DFT results

Task: estimate the HSE06 result for HfTi2Al4 in I4/mmm.
Answer: density of states within about 0.2 eV of the Fermi energy 0.513 states/eV per atom

Q: What does PBEsol give for ordered Ga1.5Al0.5NP in P3m1 (+1.5% uniaxial strain along [11-20], other dimensions held)?
A: The density of states within about 0.2 eV of the Fermi energy is 0.088 states/eV per atom, the strain energy is 1.766 meV atom⁻¹ and the stress along the uniaxial loading direction (positive for tension) is 2.453 GPa.

Task: estimate the AM05 result for CoRh2Au in I-4m2.
Answer: density of states within about 0.2 eV of the Fermi energy 1.764 states/eV per atom, mean Fermi velocity ⟨vF⟩ 2.162 10⁵ m/s, spin polarisation in the vicinity of the Fermi level -17.65 % and largest local magnetic moment (spin contribution) 1.950 μ_B

Task: estimate the rev-vdW-DF2 result for ordered Ta0.2Nb0.8 in I4/mmm (on the lattice of TaMo4).
Answer: density of states within about 0.2 eV of the Fermi energy 1.318 states/eV per atom